DFT results

Crystal	Symmetry	Case	Method	V/N [Å^3/atom]
orthorhombic TiHf2VO8 (titanium hafnium vanadium oxide)	C222	-1% biaxial strain parallel to (100)	CHGNet 0.3.0 (machine-learned potential)	12.8
MgLaNi4	F-43m	-	DFT (PBEsol)	14.5
rhombohedral BaGeS2O8	R-3m	-	HSE06 hybrid DFT	13.1
orthorhombic CaLaAgSSe2	Cmcm	-	DFT (PBEsol)	24.1